Computed values

InRh2Ta in Fm-3m, no. 225 by HSE06 -> min. optical phonon freq. at Γ (imag. as negative) 42.41 cm^-1
AuCuTi4 in P4/mmm, no. 123 by PET-OMat-S (machine-learned potential) -> arithmetic mean of the Voigt and Reuss shear moduli 53.83 GPa, aggregate Young's modulus Y (VRH) 141.1 GPa, second-order elastic constant C11 189.9 GPa, second-order elastic constant C12 68.40 GPa, second-order elastic constant C13 108.7 GPa, second-order elastic constant C33 165.2 GPa
Y2Ag4Ga3Si in Amm2 by LDA -> density of states within about 0.4 eV of the Fermi energy 0.415 states/eV per atom
NbW3 in P4/mmm, no. 123 by PBEsol -> mean atomic volume 16 Å3/atom
F6NaRu in P312, no. 149 by LDA (remark: doubtful) -> CBM effective mass 5.93 m_0
Ag2S2Sr in I41/amd, no. 141 by M08-SO -> calculated electronic band gap 4.9 eV
RbAgAlF6 in C2 by r²SCAN -> lattice parameter a 5.635 Å, b lattice parameter 9.283 Å, cell parameter along the c axis 5.863 Å, D_calc 3.622 g cm⁻³, mean distance to the closest neighbouring atom 1.953 Å, lattice angle β of the conventional cell 91.46 degrees
Ag3Zr2 in P4/nmm, no. 129 by HSE12s -> calculated electronic band gap 0.0 eV
TiNbCAs in P63mc by r2SCAN-L -> ΔHf -0.9 eV atom⁻¹
Ga4HfPt2Zr in Amm2, no. 38, at 8 GPa by r²SCAN -> density of states within about 0.2 eV of the Fermi energy 0.319 states/eV per atom
tetragonal germanium phosphide by r²SCAN -> D_calc 4.825 g cm⁻³, mean distance to the closest neighbouring atom 2.381 Å, lattice parameter a 3.535 Å, cell parameter along the c axis 5.706 Å, avg. NN distance at the Ge site (5 neighbors) 2.511 Å; vs expt.: density 4.9 g/cm³ (tetragonal high-pressure phase (distorted NaCl), quenched, X-ray density), a = 3.544, c = 5.581 Å (tetragonal high-pressure phase (distorted NaCl), quenched, X-ray precession photographs)
Ga3In2P4Sb in Cm, no. 8 by r²SCAN -> avg. NN distance at the P site (4 neighbors) 2.454 Å
Ge2LaTa2 in I4/mmm, no. 139 by HSE06 -> density of states within about 0.2 eV of the Fermi energy 0.259 states/eV per atom
CaCdSn in P63mc, no. 186, at the lattice parameters of SrCdSn by MACE-MPA-0 (machine-learned potential) -> min. optical phonon freq. at Γ (imag. as negative) 57.11 cm^-1
Al3In5Sb8 in R3m, no. 160 by PBEsol -> min. optical phonon freq. at Γ (imag. as negative) 19.58 cm^-1
AlMo4N2Ru in P-6m2, no. 187, at the lattice parameters of Ti4RuAlN2 by HSE06 -> density of states within about 0.2 eV of the Fermi energy 0.724 states/eV per atom